## HfBaO2S (P4mm), neutral hafnium vacancy (VHf), supercell size: 30 atoms, reference: pure elements
r²SCAN results
remark: doubtful: it includes the strain energy of another functional's geometry
formation energy: 15.49 eV

## In5Mg (P-62m), neutral magnesium-on-indium antisite (MgIn) (next to 10 In and 2 Mg), In-rich limit, 36-atom supercell
r²SCAN results
remark: doubtful: it includes the strain energy of another functional's geometry
formation energy: -0.13 eV

## Ga2In4P3As3 (Cm), neutral gallium-on-indium antisite (GaIn) (site 4 of 4), supercell size: 36 atoms, reference: pure elements
PET-OMat-S (machine-learned potential) results
formation energy: -0.32 eV

## CrLiSSe (R3m), neutral lithium self-interstitial (Li_i), supercell size: 28 atoms, reference: pure elements
GGA-PBE results
formation energy: -0.06 eV